DFT results

When Mn on Ga's site next to Sc on Ga's site in wurtzite GaN in P63mc (charge +1, spin 3/2, about Cs symmetry, nucleus: Ga with 4 N at 1.92 to 1.97 Å, 3.24 Å from the atom with the most spin, mean of 2 alike) is calculated with HSE06 (remark: the isotropic part lacks core polarization), the isotropic ⁶⁹Ga hyperfine coupling a is 19.4 MHz and the axial ⁶⁹Ga hyperfine coupling b (A∥ = a + 2b) is 1.61 MHz.
We ran PBEsol on HSE06 geometries on a substitutional Hf impurity at the Ga site (Hf$_\text{Ga}$) in zinc-blende GaP (charge 0, spin 1/2, about D2 symmetry, nucleus: Ga with 4 P at 2.35 to 2.36 Å, 3.9 Å from the atom with the most spin, mean of 4 alike, the higher in isotropic coupling's size of 2 such) (remark: the isotropic part lacks core polarization) and found that its isotropic ⁶⁹Ga hyperfine coupling a is 110 MHz and its axial ⁶⁹Ga hyperfine coupling b (A∥ = a + 2b) is 1.51 MHz.
We ran PBEsol on HSE06 geometries on a substitutional Pt impurity at the Ga site (Pt$_\text{Ga}$) in zinc-blende GaAs in F-43m (charge -2, spin 1/2, about Cs symmetry, nucleus: Ga with 4 As at 2.43 to 2.47 Å, 3.84 Å from the atom with the most spin, mean of 2 alike) (remark: the isotropic part lacks core polarization) and found that its isotropic ⁶⁹Ga hyperfine coupling a is 118 MHz and its axial ⁶⁹Ga hyperfine coupling b (A∥ = a + 2b) is 4.88 MHz.
When Ca on Ga's site next to a vacancy of O in β-Ga2O3 in C2/m (charge +2, spin 1/2, on the Ga site with 4 O at a mean 1.84 Å and the O site with 3 Ga at a mean 1.91 Å, about C1 symmetry, nucleus: Ga with 4 O at 1.83 to 1.86 Å, 3.36 Å from the atom with the most spin) is calculated with HSE06 (remark: the isotropic part lacks core polarization), the isotropic ⁶⁹Ga hyperfine coupling a is -14.4 MHz and the axial ⁶⁹Ga hyperfine coupling b (A∥ = a + 2b) is 0.51 MHz.